First-principles data

Crystal	Symmetry	Functional	Remark	Magnetic moment per atom [Bohr magnetons per atom]
YScAl2C2O2	R-3m	r²SCAN	-	0.00
double perovskite Ba2ScNbO6	-	r2SCAN+rVV10	-	0.00
LaBiS3	P21/m	r²SCAN	-	0.00
CaCoAsF	P4/nmm	r²SCAN	the magnetic order is undecided	0.12
TiNiBe2	Fm-3m	r²SCAN	-	0.00
Zr(CN2)2	C2/c	r2SCAN+rVV10	-	0.00
CaSnS3	R-3	r2SCAN+rVV10	-	0.00
ScTiH3	R3m	r²SCAN	-	0.00
Ra2SrHf3O9	P63/mmc	r²SCAN	-	0.00
CoNiCuAl3	P2/m	PBE	-	0.00
HgZnF4	P2/c	r²SCAN	-	0.00
Li2AuSb	F-43m	r²SCAN	-	0.00